Computed values

Q: What does PBEsol give for TaGe₂(0001) surface [P6₂22] (film 13.5 angstroms in thickness)?
A: The nearest-neighbor distance averaged over all atoms is 2.611 Å, the slab thickness between the outermost nuclei is 11.64 Å and the minimum distance between any two atoms is 2.549 Å.

Q: What does rev-vdW-DF2 give for a sheet of FeCuCl₄ [C2/m] (layer count 2)?
A: The nearest-neighbor distance averaged over all atoms is 2.393 Å, the distance between the outermost atomic planes is 8.694 Å and the mean interlayer spacing ⟨d⟩ is 5.795 Å.

Task: estimate the PBEsol result for Mo₃W₂(100) surface [C2/m] (film 12.8 angstroms in thickness).
Answer: nearest-neighbor distance averaged over all atoms 2.615 Å, slab thickness between the outermost nuclei 11.18 Å and minimum distance between any two atoms 2.511 Å

Task: estimate the PBEsol result for orthorhombic ZrSrO₃(100) surface [Pnma] (film 8.7 angstroms in thickness).
Answer: nearest-neighbor distance averaged over all atoms 2.112 Å, slab thickness between the outermost nuclei 7.617 Å and minimum distance between any two atoms 1.924 Å

Task: estimate the PBE+D3(BJ) result for a sheet of HfSTe [P3m1] (1-layer).
Answer: nearest-neighbor distance averaged over all atoms 2.655 Å, distance between the outermost atomic planes 3.225 Å and unit-cell edge length a 3.758 Å

Q: What does PBE give for K₅Cl₄Br(11-20) surface [R-3m] (film 6.8 angstroms in thickness)?
A: The nearest-neighbor distance averaged over all atoms is 3.150 Å, the slab thickness between the outermost nuclei is 4.791 Å and the minimum distance between any two atoms is 3.110 Å.

Task: estimate the r²SCAN+D3(BJ) result for a sheet of 3R-NbS₂ [R3m] (1-layer).
Answer: nearest-neighbor distance averaged over all atoms 2.474 Å, distance between the outermost atomic planes 3.103 Å and unit-cell edge length a 3.337 Å

Q: What does PBE+D3(BJ) give for a sheet of SnTiSe₄ [C2/m] (1-layer)?
A: The nearest-neighbor distance averaged over all atoms is 2.598 Å, the distance between the outermost atomic planes is 3.183 Å, the unit-cell edge length a is 3.589 Å and the unit-cell parameter b is 6.553 Å.

Q: What does PBE give for CaF2-type NiSi₂(110) surface (film 5.8 angstroms in thickness)?
A: The nearest-neighbor distance averaged over all atoms is 2.342 Å, the slab thickness between the outermost nuclei is 3.984 Å and the minimum distance between any two atoms is 2.316 Å.

Q: What does PBEsol give for cubic SiP₂(001) surface (film 8.5 angstroms in thickness)?
A: The nearest-neighbor distance averaged over all atoms is 2.211 Å, the slab thickness between the outermost nuclei is 7.264 Å and the minimum distance between any two atoms is 2.153 Å.

Task: estimate the PBEsol result for a (110) film of Al₂CuIr (approximately 8 Å thick, with Ga on the outermost Al sites).
Answer: nearest-neighbor distance averaged over all atoms 2.536 Å, distance between the outermost atomic planes 6.751 Å and nearest-neighbour distance from a substitution site to the rest of the slab 2.571 Å

Task: estimate the PBEsol result for Pd(001) surface (film 5.8 angstroms in thickness).
Answer: nearest-neighbor distance averaged over all atoms 2.715 Å, slab thickness between the outermost nuclei 3.804 Å and minimum distance between any two atoms 2.715 Å